Computed values

Formula & Symmetry & Theory & Remark & Result \\
\hline
Mo₃SSe₅ & No. 8 & rev-vdW-DF2 & doubtful & conduction-band effective mass 0.60 m_e \\
V₈Cr & No. 139 & PBEsol+DMFT & - & theoretical bandgap 0.00 eV \\
Pt2Cu2Al & R-3m & HSE & - & enthalpy of formation -0.17 eV per atom \\
SnHg₃Se₂Te₂ & No. 35 & GGA-PBEsol & - & lowest zone-center optical phonon frequency (negative if imaginary) 14.49 cm^-1 \\